Formula & System & Theory & Remark & Result \\
\hline
wurtzite GaN co-doped with Zn (4.17% of cation sites) and Zr (4.17% of cation sites) & stress-free, one quasi-random Ga44Zn2Zr2N48 cell, uniform polarization reversal through the layered hexagonal structure & r2SCAN+rVV10 & not checked against measurements & switching barrier E_b 427.0 meV per formula unit; end-point energy difference of the switching path (final minus initial) at fixed dopant arrangement 1.1 meV per formula unit; spontaneous polarization P_s (half the switched charge along c) 131.4 μC/cm2 \\
amorphous SiO2 with 4.1 OH per nm² & reaction [C6H4N3]* + Ru(EtCp)2 → EtCp* + [C6H4N3]Ru(EtCp) (Ru(EtCp)2 = bis(ethylcyclopentadienyl)ruthenium) at a full inhibitor layer of benzotriazole (bound by benzotriazole + OH* → C6H4N3* + H2O; 2.1 per nm²), less one molecule per cell,, 1.45 nm² cell & HSE06-D3(BJ)//r2SCAN+rVV10 & not checked against measurements; one patch of a glass that a learned potential made; the reference layer relaxed to a lower form; the slab has a lower form & ΔE_rxn (separated reactants → adsorbed products) 1.84 eV \\